When the etch step SF6(g) → 2 F (each on 1 Ru) + SF4 (near the surface, with no covalent bond to it) (SF6 breaking its S-F bond) on clean RuO2(110) slab (1.18 nm² cell) is calculated with r2SCAN+rVV10 (remark: r2SCAN+rVV10's magnetism here may be an artefact), the F-S distance at the transition state (a bond that the reaction breaks) is 1.77 Å and the lower bound on the transition state's imaginary frequency is 492 cm-1.